DFT results

At the SCAN level, Al₂O₆SrTi (space group P4/mmm) shows an E_f of -3.0 eV atom⁻¹.

At the LAK level, Al₂C₄Ta₃Ti₃ (space group P3̄m1) shows a mean density of states in a window of roughly ±0.4 eV centred on EF of 0.288 states/eV per atom.